With HSE06, we obtain for a hafnium atom occupying an aluminum lattice site in wurtzite AlN (charge -1, spin 1, about Cs symmetry, nucleus: Al with 4 N at 1.87 to 1.90 Å, 3.07 Å from the atom with the most spin) (remark: the ground state is unsure; the isotropic part lacks core polarization) a smallest-magnitude principal value of the ²⁷Al hyperfine tensor of 14.8 MHz, a principal ²⁷Al hyperfine coupling of second-largest magnitude of 15.3 MHz and an aluminum-27 A-tensor principal value with the largest magnitude of 15.7 MHz.
Calculations on a hydrogen interstitial defect next to a hafnium atom occupying an aluminum lattice site in corundum (Al2O3) (charge -1, spin 1/2, about C1 symmetry, nucleus: Al with 6 O at 1.83 to 2.00 Å, 2.89 Å from the atom with the most spin) with HSE06 (remark: the isotropic part lacks core polarization) yield a smallest-magnitude principal value of the ²⁷Al hyperfine tensor of 16.7 MHz, a principal ²⁷Al hyperfine coupling of second-largest magnitude of 17.4 MHz and an aluminum-27 A-tensor principal value with the largest magnitude of 18.5 MHz.